DFT results

Co₂Ta (space group Fd3̄m), Re at the Ta position, 1 in 8 by PET-OMat-S (machine-learned potential) => substitution energy E_sub 0.5 eV
NbZrSe₂Te₂ (space group P2/m), Sb at the Te position, 1 in 8 by MACE-MPA-0 (machine-learned potential) (remark: doubtful: it includes the strain energy of another functional's geometry) => substitution energy E_sub 1.1 eV
Y3In3TiS8 (space group R-3m), Se substituting for S (5-fold site), 1 in 16 by DFT (r2SCAN) => substitution energy E_sub 0.3 eV
Ru₄YLa (space group F4̄3m), Pt at the Ru position, 1 in 16 by DFT-PBEsol => substitution energy E_sub -1.7 eV
Sc4Sb2AsTe (space group P2/m), Ti substituting for Sc (next to 2 As, 3 Sb and 1 Te), 1 in 16 by DFT-PBEsol => substitution energy E_sub 1.5 eV
ordered In₀.₈₇₅Al₀.₁₂₅P₀.₂₅Sb₀.₇₅ (space group Pm), Hf at the In position (site 3 of 7), 1 in 14 by DFT-PBEsol (remark: doubtful) => substitution energy E_sub 0.7 eV
Heusler AlRu₂Nb, Si at the Al position, 1 in 8 by r2SCAN+rVV10+SOC => substitution energy E_sub 0.5 eV
Zn₁₀Cu₂Zr (space group P1̄), Au at the Zn position (10-fold site), 1 in 20 by DFT (LDA) (remark: doubtful: it includes the strain energy of another functional's geometry) => substitution energy E_sub 0.0 eV
CoNi5Ge2 (space group Pbam), Si substituting for Ge, 1 in 8 by DFT (r2SCAN) => substitution energy E_sub -0.8 eV
tetragonal copper cadmium germanium selenide, Na at the Cd position, 1 in 4 by LAK (remark: doubtful: it includes the strain energy of another functional's geometry) => substitution energy E_sub -0.4 eV
ordered Mg₀.₁₂₅Cd₀.₈₇₅S₀.₅Se₀.₅ (space group P1), Zn at the Cd position (site 2 of 7), 1 in 14 by DFT-PBEsol => substitution energy E_sub -0.2 eV
InPd₂Sr₅ (space group Fmmm), La at the Sr position (3-fold site), 1 in 20 by DFT-PBEsol => substitution energy E_sub 0.0 eV
CrCoP (space group Pnma), Se substituting for P, 1 in 8 by r2SCAN-L (remark: doubtful: it includes the strain energy of another functional's geometry) => substitution energy E_sub 1.8 eV
WMo3Se6Te2 (space group Pmm2), Sb substituting for Te, 1 in 4 by OFR2 (remark: doubtful: it includes the strain energy of another functional's geometry) => substitution energy E_sub 1.3 eV
Ge₃P₄ (space group P4̄3m), In at the Ge position, 1 in 24 by PET-MAD-S 1.6 (machine-learned potential) => substitution energy E_sub 0.0 eV
ZrRb₂Cl₄Br₂ (space group C2/m), In at the Zr position, 1 in 4 by MACE-MPA-0+D3(BJ) (machine-learned potential) => substitution energy E_sub 3.8 eV
hexagonal delafossite CuScO₂, Gd at the Sc position, 1 in 8 by DFT (r2SCAN) => substitution energy E_sub 0.9 eV
HfCrCo (space group Amm2), Fe substituting for Co (next to 2 Co, 4 Cr and 6 Hf), 1 in 12 by DFT (LDA) (remark: doubtful: it includes the strain energy of another functional's geometry) => substitution energy E_sub 0.0 eV
SnPd₉Hf₂ (space group P4/mmm), Zr at the Hf position, 1 in 4 by hybrid DFT (HSE06) => substitution energy E_sub 0.2 eV
TaMo3S7Se (space group P3m1), Br substituting for S (site 3 of 7), 1 in 28 by optB86b-vdW (remark: doubtful: it includes the strain energy of another functional's geometry) => substitution energy E_sub -0.2 eV
calcium tungstate (space group C2/c), Ta at the Ca position, 1 in 4 by AM05 (remark: doubtful: it includes the strain energy of another functional's geometry) => substitution energy E_sub 4.8 eV
ordered Sn₀.₁₈₇₅Si₀.₃₁₂₅Ge₀.₅ (space group I4̄), In at the Si position (site 2 of 3), 1 in 10 by MACE-MPA-0 (machine-learned potential) => substitution energy E_sub 0.3 eV
BaSr3Zr4O12 (space group Pm), Nb substituting for Zr (site 1 of 2), 1 in 8 by hybrid DFT (HSE06) (remark: doubtful: it includes the strain energy of another functional's geometry) => substitution energy E_sub 3.3 eV
CuGe₃As₄ (space group Pmn2₁), P at the As position (site 1 of 3), 1 in 16 by DFT-PBEsol => substitution energy E_sub -0.2 eV
NaPb2O6I (space group P21/c), S substituting for O (site 3 of 3), 1 in 24 by DFT (r2SCAN) => substitution energy E_sub 2.5 eV
In₂AuSc₃ (space group P4/mmm), Ga at the In position, 1 in 8 by PET-OMat-S (machine-learned potential) => substitution energy E_sub -0.2 eV
Ti₃CoCu₂S₈ (space group R3̄m), P at the S position (next to 1 Cu and 3 Ti), 1 in 16 by DFT-PBEsol => substitution energy E_sub 1.5 eV
CuAgK₂Te₂ (space group P6̄m2), Ba at the K position, 1 in 8 by AM05 (remark: doubtful: it includes the strain energy of another functional's geometry) => substitution energy E_sub -0.3 eV
Ga₃VTi₄ (space group I4/mmm), Sn at the Ga position (8-fold site), 1 in 12 by hybrid DFT (HSE06) (remark: doubtful: it includes the strain energy of another functional's geometry) => substitution energy E_sub 0.4 eV
MgPb2Se3 (space group P-3m1), Cl substituting for Se (site 3 of 4), 1 in 18 by WC (remark: doubtful: it includes the strain energy of another functional's geometry) => substitution energy E_sub -0.3 eV
In2MnZr2S6 (space group C2/m), Cd substituting for In, 1 in 6 by DFT (r2SCAN) (remark: not the ground state) => substitution energy E_sub 0.7 eV
TiIr2Al8 (space group Immm), Ag substituting for Ir, 1 in 6 by DFT-PBEsol => substitution energy E_sub 2.2 eV